* isolated slab with 3 metal-atom layers built from bulk ferroelectric Pca21 ZrO2 in the (101) orientation, bulk polarization along c, pristine surfaces, named by the polarization of the unrelaxed slab: PBEsol on r2SCAN+rVV10 geometries (remark: not checked against measurements; the film left that phase as it relaxed, and what it became depends on the search) surface excess energy per unit area relative to the parent crystal, averaged over both sides 1.478 J/m2, E_rel (reference: bulk monoclinic P21/c) 1192.9 meV per cation, vacuum-level shift on going from the negatively to the positively polarised face 0.00 eV
* isolated slab with 6 metal-atom layers built from bulk ferroelectric Pca21 Hf0.5Zr0.5O2 in the (001) orientation, clean slab, c as the polar axis, Hf layers alternating with Zr layers, sides named by the initial, as-cut polarization: one-shot HSE06 on r2SCAN+rVV10 orbitals and geometries (remark: not checked against measurements; the film left that phase as it relaxed, and what it became depends on the search) surface excess energy per unit area relative to the parent crystal, averaged over both sides 1.419 J/m2, E_rel (reference: bulk monoclinic P21/c) 457.1 meV per cation
* a free-standing (011) film of 8 cation layers cut from polar orthorhombic (Pca21) HfO2, polar axis c, with 1 × (O replaced by 2 Cl) on each face per 37 Å² cell: PBEsol on r2SCAN+rVV10 geometries (remark: not checked against measurements; includes the effect of the field from its faces' net charge; it may have no barrier to the lower form; only metastable) area-normalized excess energy ΔE/2A (average of both faces, relative to the crystal and free HCl and H2O at 0 K) 0.800 J/m2, E_form referenced to monoclinic P21/c bulk and free molecular HCl and H2O at 0 K 291.9 meV per cation